Calculated properties

[SevenNet-l3i5 (machine-learned potential)] PtCdPb (F-43m): volume per atom = 25 A^3/atom
[PBE] PbSi5N8 (R-3m): D_calc = 5.673 g/cm³, average nearest-neighbor distance ⟨d_NN⟩ = 1.870 Å, lattice constant a = 5.691 Å, c-axis lattice parameter = 14.39 Å, ⟨d_NN⟩ (Pb site, 6-fold coordination) = 2.152 Å